clean W(110) surface, tetrakis(ethylmethylamido)hafnium adsorbed on a full inhibitor layer of aniline (bound by aniline → C6H6N* + ½ H2; 2.0 per nm²), less one molecule per cell,, 1.48 nm² surface unit cell by optB88-vdW//r2SCAN+rVV10 (remark: not checked against measurements) -> molecular adsorption energy, E(surface + molecule) − E(surface) − E(molecule) -1.61 eV